crystal; case; functional; remark; result
gas-phase ligand exchange Rh(acac)(cod) + Al(CH3)2Cl → Rh(cod)Cl + Al(acac)(CH3)2; acac: acetylacetonate, cod: 1,5-cyclooctadiene; r²SCAN-D4//ωB97X-D3(BJ); not checked against measurements; TS enthalpy at 298 K relative to separated reactants (singlet pathway, step 1 of 2) -39.3 kJ/mol
gas-phase ligand exchange PtH2(MeCp)(CH3) + AlH3 → PtH3(MeCp) + AlH2(CH3); -; r²SCAN-D4//ωB97X-D3(BJ); "not checked against measurements; part of the path wasn't followed, so the barrier may be higher"; TS enthalpy at 298 K relative to separated reactants (singlet pathway, step 1 of 2) 9.2 kJ/mol
vapor-phase ligand metathesis of TaI5 with TiCl4 giving TaClI4 and TiCl3I; -; PW6B95-D3(BJ)//ωB97X-D3(BJ); not checked against measurements; TS enthalpy at 298 K relative to separated reactants (singlet pathway, step 1 of 2) -24.3 kJ/mol
gas-phase ligand exchange Rh(EtCp)(CO)2 + AlH3 → RhH(CO)2 + AlH2(EtCp); -; PBE0-D3(BJ)//ωB97X-D3(BJ); not checked against measurements; TS enthalpy at 298 K relative to separated reactants (singlet pathway, step 2 of 2) -48.2 kJ/mol
gas-phase ligand exchange Ru(acac)2(CO)2 + AlCl3 → Ru(acac)Cl(CO)2 + Al(acac)Cl2; acac: acetylacetonate; r²SCAN-D4//ωB97X-D3(BJ); not checked against measurements; TS enthalpy at 298 K relative to separated reactants (singlet pathway, step 2 of 2) -120.9 kJ/mol
vapor-phase ligand metathesis of ReF6 with AlCl3 giving ReClF5 and AlCl2F; -; PBE0-D3(BJ)//ωB97X-D3(BJ); "not checked against measurements; strong spin-orbit coupling is left out"; transition-state enthalpy at 298 K relative to the separated reactants, doublet path, step 2 of 2 -13.9 kJ/mol
gas-phase reaction Ru(cyclo[CHCHCHCHN])(EtCp) + Si(NH2)4 → Ru(cyclo[CHCHCHCHN])(NH2) + Si(NH2)3(cyclo[C(CH2CH3)CHCHCHCH]); "second reactant: a molecular model of an amino group; surface modeled: silicon nitride"; PBE0-D3(BJ)//ωB97X-D3(BJ); not checked against measurements; TS enthalpy at 298 K relative to separated reactants (singlet pathway, step 1 of 2) 259.4 kJ/mol
gas-phase oxidative addition Rh(EtCp) + H2S → RhH(EtCp)(SH); -; ωB97M-V//ωB97X-D3(BJ); this method missed its lab check on activation energies; enthalpy of the transition state at 298 K relative to the separated reactants for step 2 of 2 on the triplet pathway -77.4 kJ/mol
gas-phase ligand exchange Ni(Me-amd)2 + BH3 → NiH(Me-amd) + BH2N(C(CH3)(NCH3))(CH3); Me-amd: N,N'-dimethylacetamidinate; PBE0-D3(BJ)//ωB97X-D3(BJ); "not checked against measurements; spin-contaminated"; TS enthalpy at 298 K relative to separated reactants (singlet pathway, step 2 of 2) -99.6 kJ/mol
gas-phase oxidative addition of HI to RuCl2(CO)2 to form RuHCl2I(CO)2; -; ωB97M-V//ωB97X-D3(BJ); "this method missed its lab check on activation energies; one step's saddle wasn't found in DFT"; TS enthalpy at 298 K relative to separated reactants (singlet pathway, step 1 of 2) 50.9 kJ/mol
vapor-phase ligand metathesis of WOCl4 with In(CH3)3 giving WO(CH3)Cl3 and In(CH3)2Cl; -; PBE0-D3(BJ)//ωB97X-D3(BJ); not checked against measurements; TS enthalpy at 298 K relative to separated reactants (singlet pathway, step 2 of 2) -28.5 kJ/mol
the gas-phase ligand exchange MoOF4 + SiCl4 → MoOClF3 + SiCl3F; -; CCSD(T)//ωB97X-D3(BJ); "not checked against measurements; part of the path wasn't followed, so the barrier may be higher; its basis overbinds saddles with such heavy atoms, so the barrier is probably too low"; singlet TS enthalpy at 298 K with respect to the isolated reactants 69.0 kJ/mol
gas-phase protolysis Ru(Me-amd)2(CO)2 + HI → Ru(Me-amd)I(CO)2 + HMe-amd; HMe-amd: N,N'-dimethylacetamidine, Me-amd: N,N'-dimethylacetamidinate; r²SCAN-D4//ωB97X-D3(BJ); the same calculation in ωB97M-V missed its lab check on activation energies; TS enthalpy at 298 K relative to separated reactants (singlet pathway, step 2 of 2) -47.0 kJ/mol
gas-phase silylation Ir(hfac)(CO)2 + Si2H6 → Ir(SiH3)(CO)2 + SiH3OC(CF3)(CHC(CF3)(O)); hfac: hexafluoroacetylacetonate; ωB97M-V//ωB97X-D3(BJ); not checked against measurements; TS enthalpy at 298 K relative to separated reactants (singlet pathway, step 1 of 2) 69.8 kJ/mol
vapor-phase ligand metathesis of NbI5 with Al(C2H5)3 giving Nb(C2H5)I4 and Al(C2H5)2I; -; PW6B95-D3(BJ)//ωB97X-D3(BJ); "not checked against measurements; one step's saddle wasn't found in DFT"; TS enthalpy at 298 K relative to separated reactants (singlet pathway, step 1 of 2) -40.8 kJ/mol
gas-phase abstraction Ru(CH3)Cp(CO)2 + O → Ru(CH2)Cp(CO)2 + OH; -; PBE0-D3(BJ)//ωB97X-D3(BJ); "the same calculation in ωB97M-V missed its lab check on activation energies; one step's saddle wasn't found in DFT"; enthalpy of the transition state at 298 K relative to the separated reactants for step 1 of 2 on the triplet pathway -22.8 kJ/mol